{"formula": "BiCu3S4", "sg": "Pmn21", "xc": "hybrid DFT (HSE06)", "calculated energy band gap [eV]": 0.00}
{"formula": "MgZrNi2Bi2", "sg": "I-42d, no. 122", "xc": "DFT (r2SCAN)", "m_e* [m_0]": 0.77}
{"formula": "ordered Hf0.5Zr0.5AsS", "sg": "Imm2, no. 44", "xc": "DFT (r2SCAN)", "CIE L*": 73, "redness (a*)": -2, "yellowness (b*)": 3, "CIELAB chroma C*": 3}
{"formula": "TlHBr2", "sg": "I4/mcm, no. 140", "xc": "r2SCAN + spin-orbit coupling", "hole-band spin splitting [meV]": 0.00, "k-linear spin-splitting coefficient of the valence band [eV Å]": 0.00, "spin splitting Δ_CB [meV]": 0.00, "spin-splitting coefficient α for conduction electrons [eV Å]": 0.00}
{"formula": "C14H17N3O4S", "sg": "P-1", "xc": "r2SCAN+rVV10 shifted to the HSE06 gap", "n (λ = 589 nm, E at 44° to b)": 1.60, "refractive index at 589 nm for light polarized at 44° to a": 1.96, "index of refraction at 589 nm for light polarized 33° from the c-axis": 2.55}
{"formula": "Pd6ZnSb", "sg": "P4/mmm, no. 123", "xc": "DFT (r2SCAN)", "volume [Å3/atom]": 15.4}
{"formula": "Sr6Bi2AsN", "sg": "P21/c, no. 14", "xc": "r2SCAN+rVV10", "volume [Å3/atom]": 33.1}
{"formula": "SrLaMgTaO6", "sg": "F-43m, no. 216", "xc": "DFT (r2SCAN)", "average volume of strontium atoms by Bader partitioning [Å³]": 16.0, "average volume of lanthanum atoms by Bader partitioning [Å³]": 18.7, "average volume of magnesium atoms by Bader partitioning [Å³]": 4.2, "average volume of tantalum atoms by Bader partitioning [Å³]": 8.4, "average volume of oxygen atoms by Bader partitioning [Å³]": 13.1}
{"formula": "La14YZr", "sg": "P4/mmm, no. 123", "xc": "DFT (r2SCAN)", "mean net atomic charge of La from Bader analysis [e]": 0.05, "mean net atomic charge of Y from Bader analysis [e]": 0.23, "mean net atomic charge of Zr from Bader analysis [e]": -0.93}
{"formula": "Ti2MnCo3", "sg": "P63/mmc, no. 194", "xc": "DFT (r2SCAN)", "volume [Å3/atom]": 12.8}
{"formula": "V3SI3Br4", "sg": "Cm, no. 8", "xc": "hybrid DFT (HSE06)", "calculated energy band gap [eV]": 1.41}
{"formula": "RbYbInTe3", "sg": "Cmcm, no. 63", "xc": "r2SCAN+rVV10", "mean net atomic charge of Rb from Bader analysis [e]": 0.80, "mean net atomic charge of Yb from Bader analysis [e]": 1.50, "mean net atomic charge of In from Bader analysis [e]": 0.69, "mean net atomic charge of Te from Bader analysis [e]": -1.00}
{"formula": "β-PbTeO3", "xc": "DFT (r2SCAN)", "energy separation ΔE to the next valence band [eV]": 0.00}
{"formula": "BaSnF6", "sg": "R-3, no. 148", "xc": "DFT (r2SCAN)", "Ba 5p electron count per atom (filled states)": 6.0, "band center ε_5p − E_VBM of occupied Ba states [eV]": -8.11, "Sn 5s electron count per atom (filled states)": 0.5, "band center ε_5s − E_VBM of occupied Sn states [eV]": -4.94, "Sn 5p electron count per atom (filled states)": 0.7, "band center ε_5p − E_VBM of occupied Sn states [eV]": -2.70}
{"formula": "Ti6Co7Al16", "sg": "Fm-3m", "xc": "DFT (r2SCAN)", "DOS at E_F [per eV per atom]": 0.62}
{"formula": "LaNiSi3", "sg": "Cmmm, no. 65", "xc": "DFT (r2SCAN)", "Si 3p electron count per atom (filled states)": 2.8, "occupied Si 3p band center relative to the Fermi level [eV]": -3.42}